First-principles data

SevenNet-l3i5 (machine-learned potential) run on Pd3Co2NiSi3 (Pm) finished: formation energy per atom = -0.56 eV per atom
r2SCAN+SOC run on YPb3 (Pm-3m) finished: Voigt-Reuss-Hill Poisson ratio ν_VRH = 0.396, longitudinal wave velocity of the polycrystalline aggregate = 2.624 km/s, S-wave velocity of the polycrystalline material = 1.091 km/s, Debye temperature (elastic) = 120.0 K